Pa3Pd2Si4 [C2/m] by r2SCAN => plasma frequency 1.92 eV, rms Fermi velocity 1.83 ×10⁵ m/s, resistivity times mean free path 26.4 ×10⁻¹⁶ Ω m², lowest plasma frequency 1.48 eV, highest plasma frequency 2.18 eV, resistivity times mean free path along best axis 21.9 ×10⁻¹⁶ Ω m²
Zr4AuC2Sb [P-6m2] by r2SCAN => elastic constant (C11) 208 GPa, elastic constant (C12) 120 GPa, elastic constant (C13) 106 GPa, elastic constant (C33) 245 GPa